First-principles data

monoclinic NaHfO(PO<sub>4</sub>) in C2/c
functional: DFT (r2SCAN)
distance to the next valence band: 0.18 eV

monoclinic zirconium titanium iridium arsenide (ZrTiIr<sub>2</sub>As<sub>2</sub>) in Pm
functional: DFT (r2SCAN)
distance to the next valence band: 0.00 eV

orthorhombic ordered CsI<sub>0.25</sub>Br<sub>0.75</sub> in Cmmm
functional: r2SCAN+rVV10
distance to the next valence band: 0.02 eV

tetragonal lithium bismuth fluoride (LiBiF<sub>4</sub>) in I4<sub>1</sub>/a
functional: DFT (r2SCAN)
distance to the next valence band: 0.91 eV

rhombohedral magnesium indium chloride (MgIn<sub>6</sub>Cl<sub>8</sub>) in R-3
functional: r2SCAN+rVV10
distance to the next valence band: 0.13 eV

Ag2Cr2O7 in P-1
functional: DFT (r2SCAN)
distance to the next valence band: 0.09 eV

LiLa2AsO6 in C2/m
functional: DFT (r2SCAN)
distance to the next valence band: 0.18 eV

CsKPtBi2 in Pmma
functional: r2SCAN+rVV10
distance to the next valence band: 0.00 eV

monoclinic C<sub>2</sub>H<sub>6</sub>KNO<sub>4</sub>S<sub>2</sub> in P2<sub>1</sub>/c
functional: r2SCAN+rVV10
distance to the next valence band: 0.00 eV

orthorhombic lanthanum magnesium zinc selenide (La<sub>2</sub>MgZnSe<sub>5</sub>) in Cmc2<sub>1</sub>
functional: DFT (r2SCAN)
distance to the next valence band: 0.04 eV

monoclinic strontium copper aluminum telluride (SrCuAlTe<sub>3</sub>) in P2<sub>1</sub>/m
functional: r2SCAN+rVV10
distance to the next valence band: 0.56 eV

monoclinic PrSCl in P2<sub>1</sub>/c
functional: r2SCAN+rVV10
distance to the next valence band: 0.00 eV

BaLaCuS3 in Cmcm
functional: r2SCAN+rVV10
distance to the next valence band: 0.00 eV

orthorhombic silver bismuth telluride (AgBiTe<sub>2</sub>) in Pnma
functional: r2SCAN+rVV10
distance to the next valence band: 0.00 eV

orthorhombic NbO(PO<sub>4</sub>) in Pna2<sub>1</sub>
functional: DFT (r2SCAN)
distance to the next valence band: 0.00 eV

monoclinic YTeO<sub>4</sub>F in C2/m
functional: DFT (r2SCAN)
distance to the next valence band: 0.00 eV